Computed values

monoclinic Ga2S3 in Cc, +3.6% biaxial strain in the (001) plane by DFT (r2SCAN) => conduction-band effective mass 0.30 mₑ
lanthanum fluoride in P6_3/mmc by hybrid DFT (HSE06) => calculated E_g^dir 9.560 eV; vs experiment: LaF3 (P-3c1): band gap 9.7 eV
BeNi2Si in P4/mmm by hybrid DFT (HSE06) => incompressibility 201 GPa
AsCdSbSn in Cc, uniaxial ε_[001] = +2%, ε_⊥ = 0 by DFT (r2SCAN) => E_strain 2.995 meV/atom, longitudinal stress in uniaxial tension (+) or compression (−) 1.612 GPa
CsF6Rb2Y in Fm-3m by BEEF-vdW => reflectance (589 nm) 3.488 %, refractive index at 589 nm 1.459, 589 nm extinction coefficient 0.000, refractive index at 193 nm 1.634, 193 nm extinction coefficient 0.089
CaCs2Mg2Te4 in C2/m by DFT (PBEsol) => calculated band gap E_g 2.14 eV
AuIn4Y5 in P4/mmm by PET-OMat-S (machine-learned potential) (remark: without LO-TO splitting) => top zone-centre optical mode 144 cm-1
MnNiY in Pmma by DFT (r2SCAN) => average DOS within approximately ±0.2 eV of the Fermi level 1.147 states/eV per atom
Na2AlGaTe4 in Pc by DFT (r2SCAN) => calculated E_g^dir 2.213 eV
Mg4SSe3 in Pmm2 by WC+SOC => calculated band gap E_g 2.43 eV
MgBe3S3Se in Pmm2 by DFT (r2SCAN) => ρ 2.764 g cm⁻³, average distance from each atom to its closest neighbor 2.189 Å, cell length a 3.604 Å, b 3.605 Å, unit-cell parameter c 10.47 Å, Mg-site bond length averaged over the 4 nearest neighbours 2.402 Å
Cr2NiO6Sc in R3, under uniaxial strain of -2.4% in the [11-20] direction by DFT (r2SCAN) => calculated band gap E_g 0.00 eV
CdNiPt4 in P4/mmm by MS-B86bl => average DOS within approximately ±0.2 eV of the Fermi level 0.621 states/eV per atom, maximum site-projected spin moment 1.006 μ_B
Bi3InSe6 in R-3m, R-3m-type order, 0% pairs of dissimilar atoms by rev-vdW-DF2 => average volume per atom 28.1 Å^3/atom
Cu2Si2Zn in C2/m by DFT-LDA => heat of formation 0.06 eV/atom
Cu2SnTe3 in Cc, Cc order by EV93 => average DOS within approximately ±0.4 eV of the Fermi level 0.198 states/eV per atom
FeIrSe3 in Cmc21 by DFT-LDA (remark: doubtful: it includes the strain energy of another functional's geometry) => heat of formation -0.29 eV/atom
CdInNaS4Zn in P1 by DFT (r2SCAN) => average volume per atom 24.2 Å^3/atom
Ag2Te3 in Immm by DFT-LDA => heat of formation 0.14 eV/atom
C14H16N2S6 in P-1, at a pressure of 4 GPa by r2SCAN+D3(BJ) (remark: doubtful) => direction-averaged hole mass m_h (harmonic mean) 1.089 mₑ
Al4InN7Y2 in R3m by DFT (PBEsol) => direction-averaged hole mass m_h (harmonic mean) 0.676 mₑ
B2NP, two-dimensional structure, fixed B2NAs cell by DFT-LDA => CBM depth below vacuum 4.00 eV
Co7W in Fm-3m by hybrid DFT (HSE06) (remark: doubtful) => heat of formation 0.00 eV/atom
Ir4Mg2Si4Sr in I-42m, at a pressure of 5 GPa by DFT (r2SCAN) => volume change -3.097 %